First-principles data

Within mTASK, ZnCdAt4 (P2221) (2 + 2 superlattice) is found to have a CBM effective mass of 0.41 m_e.